clean TiN(100) surface after addition of 8.4 F/nm², recoil ejection of TiF from the surface, kick along the outward normal to the group TiF as a whole, which has 5 Ti-N bonds to the surface and whose Ti lies 1.77 Å below the highest atom, 0.71 nm² cell at 0 K / r²SCAN molecular dynamics (remark: not checked against measurements) / outward kinetic energy left to the TiF once it has escaped (estimated after a recoil of 10.97 eV) 0.87 eV / outward kinetic energy left to the TiF once it has escaped (estimated after a recoil of 11.85 eV) 2.15 eV